Computed values

compound; space group; system; theory; remark; result
a-GeSe; -; reaction Ge-Ge + HF → Ge-F + H-Ge of one molecule with one Ge-Ge bond, one bond selected for low TS energy, r = 2.59 Å, CN(attacked Ge) = 2 Se + 1 Ge, CN(leaving Ge) = 3 Se + 1 Ge, angles to the bond at the leaving atom 107°, 116° and 122°; PBE0-D3(BJ) on r2SCAN+rVV10 geometries; "the same calculation in r2SCAN+rVV10 missed its lab check on reaction energies; a learned potential made the glass"; energy of the product minus that of the free molecule plus the empty glass -0.06 eV
reaction Co(acac)2* → Co(acac)* + acac* on Co/Si-terminated CoSi(100) precovered with 3.8 I per nm²; -; 1.56 nm² cell, acac: acetylacetonate; harmonic transition-state theory on optB88-vdW//rev-vdW-DF2; "the same calculation in rev-vdW-DF2 missed its lab check on clean surfaces' barriers; the surface itself rearranges; the search may have missed a lower arrangement of the layer; a lower path may have been missed; only an estimate, as no saddle converged; may be too fast, as any rise to the separated fragments isn't counted"; log10 of the reactive sticking coefficient at 300 °C, neglecting site blocking by the layer 0.0
amorphous In-Ga-Zn oxide (In:Ga:Zn = 3:2:1); -; "In atom (bonded to 5 O; to 6 O without the defect; 2.49 Å from the defect) at an O vacancy holding one H (charge +1; as H on metal; the missing O was bonded to 2 In and 2 Ga; nearest metals Ga at 1.8 Å, Ga at 2.1 Å, In at 2.5 Å, In at 2.6 Å and In at 3.6 Å)"; DFT-r2SCAN; "such values missed their lab check, which had only other elements; a learned potential made the glass"; "¹¹⁵In nuclear quadrupole coupling constant (C_Q) -237 MHz; asymmetry parameter of the nuclear quadrupole interaction 0.56"
polar orthorhombic HfO2; Pca2_1; C at the O position next to Zr at the Hf position, charge +1, spin 1/2, on the O site with 4 Hf at a mean 2.18 Å, about C1 symmetry, nucleus: O with 1 C at 1.43 Å, 3 Hf at 2.13 to 2.74 Å and 1 Zr at 2.18 Å, 1.43 Å from the atom with the most spin; PBEsol on HSE06 geometries; the electron may be partly the host's own; "¹⁷O isotropic hyperfine coupling constant -5.00 MHz; uniaxial hyperfine constant b of the oxygen-17 nucleus (A∥ = a + 2b) -18.2 MHz; ¹⁷O nuclear quadrupole coupling e²Qq/h -7.30 MHz; atomic spin population (Voronoi partitioning) 0.109 electrons"
amorphous Ga2O3; -; "Ga atom (bonded to 5 O; 3.80 Å from the defect) at an O vacancy holding two H (charge 0; as two H on metals; the missing O was bonded to 3 Ga; nearest metals Ga at 1.8 Å, Ga at 1.9 Å, Ga at 2.0 Å, Ga at 2.8 Å and Ga at 3.2 Å)"; DFT-r2SCAN; "such values missed their lab check; a learned potential made the glass"; "⁷¹Ga quadrupole coupling C_Q (eQV_zz/h) 10.8 MHz; asymmetry parameter of the nuclear quadrupole interaction 0.15"
bare Ge(100) slab with p(2×2) dimer buckling; -; "surface Ge atom (bonded to 3 Ge, and to N of the adsorbate; 0.6 Å below the adsorbate-free surface's top heavy atom) beside intact adsorbed HNMe2, adsorbate coverage of 0.78 per nm²"; r2SCAN+rVV10; -; "shortest Ge-Ge bond distance 2.47 Å; d_max(Ge–Ge) 2.57 Å; surface–adsorbate Ge–N bond length 2.09 Å"
tetragonal RuO2; P4_2/mnm; one P atom captured by the Ru monovacancy, P neighboring 6 O, incl. Ru vacancy formation, μ_P from PH3 with H2 as product, μ_Ru from pure Ru; DFT-r2SCAN; "not checked against measurements; run without spin, though r2SCAN would give the crystal moments"; "dissolution energy neglecting zero-point vibrations -1.80 eV; ZPE-corrected solution energy -1.97 eV"
diamond (C); -; substitutional Al atom next to a substitutional Mg atom, charge +1, spin 1, about C3v symmetry, nucleus: C with 4 C at 1.49 to 1.55 Å, 1.49 Å from the atom with the most spin, mean of 3 alike; DFT-HSE06; -; "smallest-magnitude principal component of the carbon-13 HFC tensor -6.62 MHz; ¹³C hyperfine tensor eigenvalue with the second-largest absolute value -8.68 MHz; ¹³C hyperfine principal value Azz (largest in magnitude) -9.19 MHz; core spin-polarisation contribution to the ¹³C Fermi contact term 0.57 MHz"
diffusion of the interstitial N along the coincidence interface of RuAl(110) with Ti(0001); -; coincidence lattice with 10:18 surface cells, θ = 5.3°, ε(Ti) = -2.2%, -4.2%; DFT-r2SCAN; "this method missed its lab check; an idealized interface; the defect probably lies lower away from the interface"; "migration energy along [001] 0.90 eV; migration energy along [1-10] 0.90 eV; lowest activation energy for migration along the boundary minus that in the bulk -1.08 eV; migration barrier in the easiest direction minus the bulk's, plus the segregation energy -3.51 eV"
bixbyite In2O3; Ia-3; Gd at the In position, indium site of C2 point symmetry, uncharged, [defect] = 1 × 10²⁶ m⁻³; HSE06 (partly with r2SCAN force constants) + T-matrix and Boltzmann transport; the same calculation in r2SCAN missed its lab check; "average rate of phonon scattering by defects at 0.5 THz 0.0057 ns⁻¹; average rate of phonon scattering by defects at 1 THz 0.10 ns⁻¹; average rate of phonon scattering by defects at 1.5 THz 0.69 ns⁻¹; average rate of phonon scattering by defects at 2 THz 3.6 ns⁻¹; average rate of phonon scattering by defects at 3 THz 27 ns⁻¹; average rate of phonon scattering by defects at 4 THz 24 ns⁻¹"
amorphous In-Ga-Zn oxide (In:Ga:Zn = 1:1:2); -; "O atom (bonded to 2 Ga and 1 Zn; 3.75 Å from the defect) at an O vacancy holding one H (charge +1; as H on metal; the missing O was bonded to 1 In and 2 Zn; nearest metals Zn at 1.9 Å, Zn at 1.9 Å, In at 2.8 Å, Ga at 3.2 Å and Ga at 3.4 Å)"; HSE06 on r2SCAN geometries; "such values missed their lab check; a learned potential made the glass"; electric quadrupole coupling constant C_Q of the O-17 nucleus 4.71 MHz
YAl3N4; Cm; Au on Y's site, an ordered alloy; G0W0@r2SCAN + r2SCAN relaxation energies; "spin-orbit coupling matters here, and is left out; less sure for a partly filled d or f shell; the carriers may be the host's own; a charge may not be stable; the host's gap may be too narrow; not converged with the cell's size; not checked against measurements"; ε(2+/+) − Ev 1.01 eV
intermediate of the gas-phase ligand exchange Rh(MeCp)(chd) + Al(CH3)3 → Rh(CH3)(chd) + Al(MeCp)(CH3)2; -; "singlet, with both the old and the new bonds; chd: 1,3-cyclohexadiene"; ωB97M-V//ωB97X-D3(BJ); not checked against measurements; relative enthalpy ΔH at 298 K (isolated reactants taken as zero) 29.4 kJ/mol
structurally distorted (100)-oriented cubic TaN with a bare surface; -; "surface Ta atom (bonded to 4 N, and to Cl of the adsorbate; 0.1 Å above the adsorbate-free surface's top heavy atom) beside reacted SiCl2 (split into ClSi (on N and Ta) and Cl (on Ta)), adsorbate coverage of 0.65 per nm²"; r2SCAN+rVV10; "the thin slab distorts; the surface is metastable, as it has a lower form; includes a rearrangement of the slab; other products may be lower"; "shortest Ta–N bond 2.01 Å; Ta-N bond length (max) 2.27 Å; surface–adsorbate Ta–Cl bond length 2.62 Å"
reaction Ni(dmap)2* → Ni(CH3N(CH3)CH2C(CH3)O)(dmap)* + H* on Ni/Si-terminated NiSi(111) precovered with 7.8 Ni per nm²; -; 1.54 nm² cell, dmap: 1-dimethylamino-2-propoxide; harmonic transition-state theory on RPBE//rev-vdW-DF2; "the barrier may be too high, as the path starts above the reactants' lowest state; may be too fast, as any rise to the separated fragments isn't counted"; "log10 of the rate constant of the forward reaction in s⁻¹ at 200 °C 0.1; log10 of the rate constant of the forward reaction in s⁻¹ at 300 °C 2.3; log10 of the rate constant of the forward reaction in s⁻¹ at 400 °C 4.0; log10 of the probability of reaction per surface impingement from the gas at 300 °C -8.2"
subsurface interstitial N under the Si-terminated ZrSi2(021) surface; -; axes c < a < b, the most weakly bound atom of an adsorbed layer of 9.8 N atoms/nm² (6 per cell), with the others left on the surface, most stable site up to 2.58 Å deep; rev-vdW-DF2; "the layer reconstructs the surface, and other reconstructions may be lower; metastable, as a structure with one of the layer's atoms under the surface lies lower"; "height of the nitrogen atom over the uppermost atoms of the pristine surface -0.57 Å; N–Si NN distance 1.83 Å; N–Zr NN distance 2.26 Å; distance d_N–N to the nearest neighbouring N of the overlayer 2.73 Å; q_Bader(N) -2.18 e"